Simulation summary

Task: estimate the DD-RSH-CAM with spin-orbit coupling result for AgGaTeSe in No. 9.
Answer: theoretical DD-RSH-CAM direct–fundamental gap difference Eg,dir − Eg 0.00 eV

Q: What does DD-RSH-CAM with spin-orbit coupling give for Ca₂SBr₂ in No. 166?
A: The theoretical DD-RSH-CAM direct–fundamental gap difference Eg,dir − Eg is 0.79 eV.

Q: What does DD-RSH-CAM with spin-orbit coupling give for Rb₂SeI₂Cl₄ in No. 87?
A: The theoretical DD-RSH-CAM direct–fundamental gap difference Eg,dir − Eg is 0.23 eV.

Task: estimate the DD-RSH-CAM result for Na3PS4 in I-43m.
Answer: theoretical DD-RSH-CAM direct–fundamental gap difference Eg,dir − Eg 0.00 eV

Task: estimate the DD-RSH-CAM with spin-orbit coupling result for cubic vacancy-ordered double perovskite Rb₂TeI₆.
Answer: theoretical DD-RSH-CAM direct–fundamental gap difference Eg,dir − Eg 0.30 eV

Q: What does DD-RSH-CAM with spin-orbit coupling give for Ruddlesden-Popper Ba2PbO4 in I4/mmm?
A: The theoretical DD-RSH-CAM direct–fundamental gap difference Eg,dir − Eg is 0.79 eV.

Q: What does DD-RSH-CAM give for Li₃PO₂S₂ in No. 14?
A: The theoretical DD-RSH-CAM direct–fundamental gap difference Eg,dir − Eg is 0.14 eV.

Task: estimate the DD-RSH-CAM with spin-orbit coupling result for LiAgBr₂ in No. 166.
Answer: theoretical DD-RSH-CAM direct–fundamental gap difference Eg,dir − Eg 0.18 eV